Calculated properties

C40H24S2 (P-1, No. 2) was studied in rVV10, where its maximum first-shell bond length around carbon equals 1.491 angstrom.
Within HSE06, Al4CO4 (Cmc21, No. 36) (-0.5% uniaxial strain along [100]) is found to have a maximum first-shell bond length around carbon of 1.953 angstrom and a strain averaged over the two transverse directions of 0.177 %.
Within HSE06+D3, C19H14F6N2 (P-1, No. 2) (at 1 GPa) is found to have a maximum first-shell bond length around carbon of 1.507 angstrom and a volume change of -7.261 %.
C5H4N2O3Se2 (P-1, No. 2) (at 1.5 GPa) was studied in HSE06+D3, where its maximum first-shell bond length around carbon equals 1.497 angstrom and its volume change equals -8.732 %.
Within r2SCAN+D3(BJ), C10H11NTe (P-1, No. 2) (at 4 GPa) is found to have a maximum first-shell bond length around carbon of 1.411 angstrom and a volume change of -17.80 %.
monoclinic CBr4 (C2/c) (at 4 GPa) was studied in r2SCAN+D3(BJ), where its maximum first-shell bond length around carbon equals 1.943 angstrom and its volume change equals -20.45 %.
C10H10Br2O2 (Cc) (at 2 GPa) was studied in HSE06+D3, where its maximum first-shell bond length around carbon equals 1.499 angstrom and its volume change equals -12.50 %.
C2N2S2Se (Pnma) (+3.6% biaxial strain in the (001) plane) was studied in r2SCAN+D3(BJ), where its maximum first-shell bond length around carbon equals 1.163 angstrom and its relative change in the (001) interplanar spacing equals -3.279 %.
Within r2SCAN+D3(BJ), C4H3N3 (Pc, No. 7) (at 6 GPa) is found to have a maximum first-shell bond length around carbon of 1.395 angstrom and a volume change of -20.17 %.
Within r2SCAN+D3(BJ), C4F12O5Sb2 (C2/c) (at 3 GPa) is found to have a maximum first-shell bond length around carbon of 1.340 angstrom and a volume change of -14.91 %.
C15H10O2 (P-1, No. 2) (at 1.5 GPa) was studied in HSE06+D3, where its maximum first-shell bond length around carbon equals 1.477 angstrom and its volume change equals -9.001 %.
Within r2SCAN+D3(BJ), C8H8OS2 (P-1, No. 2) (+1% biaxial strain in the (001) plane) is found to have a maximum first-shell bond length around carbon of 1.504 angstrom and a relative change in the (001) interplanar spacing of -0.395 %.